Calculated properties

DFT-r2SCAN run on Cr2MnRu (space group Pmmm) finished: Cr 3d electron count per atom (filled states) = 5.0, E_F-referenced center of mass of the occupied Cr 3d partial DOS = -2.45 eV, Mn 3d electron count per atom (filled states) = 5.6, E_F-referenced center of mass of the occupied Mn 3d partial DOS = -2.96 eV, Ru 4d electron count per atom (filled states) = 7.5, E_F-referenced center of mass of the occupied Ru 4d partial DOS = -2.68 eV
DFT-r2SCAN run on La₂Ir₂In (space group Immm) finished: dip position in the reflection spectrum = 530 nm, reflectivity at the dip = 44 %
DFT-r2SCAN run on Sc3FeGa5 (space group Amm2) finished: scandium 3d density of states at the Fermi energy per eV per scandium atom = 0.56, iron 3d density of states at the Fermi energy per eV per iron atom = 1.09, gallium 4s density of states at the Fermi energy per eV per gallium atom = 0.016, gallium 4p density of states at the Fermi energy per eV per gallium atom = 0.15
DFT-r2SCAN run on Sr₂Pt₃ZnGe₄ (space group P-4m2) finished: worst-axis resistivity scaling figure of merit ρ_0 × λ = 25.5 ×10⁻¹⁶ Ω m²
DFT-r2SCAN run on Y₂RhPd (space group P4/mmm) finished: unscreened Drude ħω_p = 5.56 eV, lowest bare plasma energy over all polarisations = 5.10 eV, lowest plasmon frequency = 11.20 eV, plasmonic figure of merit −ε′/ε″ at 633 nm = 0.57, solar absorptivity of the opaque material = 39 %, daylight transmission at 10 nm thickness = 45 %
r2SCAN+rVV10 run on IrTe₅ (space group C2/m) finished: average Bader charge of Ir = -0.37 e, average Bader charge of Te = 0.07 e
DFT-r2SCAN run on ordered K₀.₅Li₀.₅NdMo₂O₈ (space group C2/c) finished: energy offset between the first and second valence bands = 0.00 eV
r2SCAN+rVV10 shifted to the HSE06 gap run on vanadium oxytrifluoride (space group Cm) finished: index of refraction at 10° to the a-axis for a wavelength of 589 nm = 1.80, RI at 589 nm (along b) = 1.89, principal refractive index at 589 nm (axis inclined 35° to c) = 1.99